Simulation summary

* aluminum tungsten nitride (AlWN3) (space group Pmc2_1): RS-DDH strong-absorption onset (α = 10 μm⁻¹) 2.825 eV, R at 589 nm 24.87 %, index of refraction n for 589 nm light 2.990, extinction coefficient κ (λ = 589 nm) 0.000, index of refraction n for 193 nm light 2.010, extinction coefficient κ (λ = 193 nm) 1.553
* intermetallic TiMo8 (space group I4/mmm): HSE06 E_f -0.1 eV atom⁻¹
* ruthenium palladium nickel boride (RuPdNi2B2) (space group Fmm2), -0.8% isotropic strain within the (010) plane: r2SCAN a-axis lattice constant 4.455 angstrom, cell parameter along the b axis 7.393 angstrom, lattice constant c 7.297 angstrom, calculated density 9.576 g/cm^3, mean nearest-neighbour (NN) spacing 2.196 angstrom, distance from palladium to the closest atom in its first coordination shell 2.264 angstrom
* MgCdHg2Se4 (space group I-42m), +2% biaxial strain in the (110) plane: HSE06 average volume per atom 29 Å³ per atom
* Sr2TeCl2 (space group P-3m1): RPA@r2SCAN E_f -2.5 eV atom⁻¹
* Rb5RhTeO2 (space group P4/mmm): r2SCAN net spin moment 0.2 μB/atom
* InAl3BAs5 (space group R3m): GFN1-xTB (tight binding) average volume per atom 21 Å³ per atom
* cesium gold antimonide (Cs2AuSb) (space group Cmcm): DD-r2SCANH computed min. direct gap 2.054 eV
* ZnHg2SSe2 (space group P3m1), at 1.5 gigapascals: HSE12s computed electronic band gap 0.0 eV
* PuGe3 (space group P4/mmm): PBEsol a-axis lattice constant 4.194 angstrom, lattice constant c 4.130 angstrom, calculated density 10.56 g/cm^3, mean nearest-neighbour (NN) spacing 2.943 angstrom; vs measured: PuGe3 (AuCu3 type, Pm-3m): density = 10.07 g/cm³ (X-ray)
* CsK2AsO4 (space group I-42m), +0.5% [110] uniaxial strain: HSE06 average volume per atom 21 Å³ per atom
* trirutile-type lithium hexafluorotitanate, +0.8% isotropic strain within the (100) plane: HSE06 computed electronic band gap 6.7 eV